First-principles data

crystal	method	remark	lg(k_upper / s⁻¹) at 300 °C, 100 Pa of N2
gas-phase reaction CH2CCHCHCHCCH → CHCCHCHCHCCH + H	a collision-limit estimate on PBE0-D3(BJ) with Lindemann falloff	not checked against measurements	-13.5
gas-phase reaction RhF3 → RhF2 + F	a collision-limit estimate on CCSD(T)//PBE0-D3(BJ) with Lindemann falloff	not checked against measurements; the program warned about an electronic state	-9.2
gas-phase reaction NiCl2 → NiCl + Cl	a collision-limit estimate on CCSD(T)//PBE0-D3(BJ) with Lindemann falloff	not checked against measurements; the program warned about an electronic state; a large T1 diagnostic	-23.7